r²SCAN predicts that GaCoRuZr (space group F4̄3m, cubic) has a mean density of states in a window of roughly ±0.4 eV centred on EF of 0.205 states/eV per atom.
r²SCAN-L gives Sc3C (space group Immm) a mean density of states in a window of roughly ±0.4 eV centred on EF of 1.069 states/eV per atom.
r²SCAN predicts that aluminum replacing titanium (AlTi) in A15 PtTi₃ (1 in every 24 substituted) has a mean density of states in a window of roughly ±0.4 eV centred on EF of 1.100 states/eV per atom.
GGA-PBEsol predicts that Co substituting for V in C15 TaV2 (space group Fd-3m) (1 in 16) has a mean density of states in a window of roughly ±0.4 eV centred on EF of 0.960 states/eV per atom.
WC gives Heusler Co₂FeGe (space group Fm3̄m, cubic) a mean density of states in a window of roughly ±0.4 eV centred on EF of 1.157 states/eV per atom, a spin polarization around the Fermi energy of -66.34 % and a maximum atom-resolved spin moment of 2.781 μB.
GGA-PBEsol predicts that ZnCoMn₂ (space group P4mm, tetragonal) (remark: doubtful) has a mean density of states in a window of roughly ±0.4 eV centred on EF of 1.053 states/eV per atom, a spin polarization around the Fermi energy of 42.30 % and a maximum atom-resolved spin moment of 2.226 μB.
DFT-LDA gives Co substituting for Ru in NbRu2Al (space group Fm-3m) (1 in 16) (remark: doubtful) a mean density of states in a window of roughly ±0.4 eV centred on EF of 0.263 states/eV per atom.
BEEF-vdW predicts that a neutral interstitial neon atom (Neᵢ) in In₂ZnIr (space group P6₃/mmc, hexagonal) (32 atoms/cell) has a mean density of states in a window of roughly ±0.4 eV centred on EF of 0.238 states/eV per atom.